{"compound": "Au5Si", "space_group": "P-62m, #189", "method": "GGA-PBEsol", "formation energy [eV per atom]": 0.06}
{"compound": "H2InBr5", "space_group": "P1, #1", "method": "DFT-LDA", "remark": "doubtful: it includes the strain energy of another functional's geometry", "formation energy [eV per atom]": -0.76}
{"compound": "ScHfZn4", "space_group": "P4/mmm, #123", "method": "AM05", "formation energy [eV per atom]": -0.21}
{"compound": "ZrSn2Se6", "space_group": "R-3, #148", "method": "optB88-vdW", "remark": "doubtful: it includes the strain energy of another functional's geometry", "formation energy [eV per atom]": -0.61}
{"compound": "ordered Ta0.5Nb0.5Al2", "space_group": "F-43m, #216", "method": "WC", "formation energy [eV per atom]": -0.21}
{"compound": "Ba4SeSH4", "space_group": "Cmmm", "method": "HSE06 hybrid DFT", "formation energy [eV per atom]": -1.21}
{"compound": "K2PtF4Cl2", "space_group": "I4/mmm, #139", "method": "GGA-PBEsol", "formation energy [eV per atom]": -1.84}
{"compound": "AgAu", "space_group": "P4/nmm, #129", "experiment": "Ag0.5Au0.5 (alloy, Fm-3m): formation enthalpy = -0.95 kcal/mol (solid solution)", "method": "MACE-MPA-0 (machine-learned potential)", "formation energy [eV per atom]": -0.03}